DFT results

Compound & Space group & Functional & Result \\
\hline
Sb4O7 & P-1 & r2SCAN meta-GGA & elastic modulus c$_{45}$ -10.2 GPa; elastic modulus c$_{46}$ 7.6 GPa; elastic modulus c$_{56}$ -3.8 GPa \\
ScZrSi2 & Amm2 & r2SCAN meta-GGA & CIE L* 73; a* 1; CIELAB b* -2; C* value in CIELAB color space 2 \\
Zr5Ga2Ge & I4/mcm & r2SCAN meta-GGA & absolute value of eQV_zz/h at the germanium nucleus 9.87 MHz; Ge NQR frequency ν$_{NQR}$ (highest line) 1.65 MHz \\
tin(IV) pyrophosphate (SnP$_{2}$O$_{7}$) & P2$_{1}$/c & r2SCAN meta-GGA & per-atom electron population of the occupied O(2p) states 5.0; barycentre of the filled part of the O 2p band referenced to the valence band edge E$_{v}$ -2.69 eV \\
V$_{3}$Cr$_{3}$Mn$_{2}$ & Pmmm & r2SCAN meta-GGA & elastic modulus c$_{11}$ 224 GPa; elastic modulus c$_{12}$ 73.7 GPa; elastic modulus c$_{13}$ 24.1 GPa; elastic modulus c$_{22}$ 223 GPa; elastic modulus c$_{23}$ 24.4 GPa; elastic modulus c$_{33}$ 236 GPa \\
K$_{3}$UV$_{2}$Se$_{6}$ & C2/m & r2SCAN+rVV10 & barycentre of the filled part of the V 3d band referenced to the valence band edge E$_{v}$ -1.13 eV; per-atom electron population of the occupied Se(4p) states 4.8; barycentre of the filled part of the Se 4p band referenced to the valence band edge E$_{v}$ -2.84 eV \\
rubidium nickel tribromide (RbNiBr$_{3}$) & P6$_{3}$/mmc & r2SCAN+U+rVV10 & net magnetic moment μ 0.00 Bohr magnetons per atom \\
BaCaPdAl & R3m & r2SCAN+rVV10 & DOS at E$_{F}$ 0.77 per eV per atom \\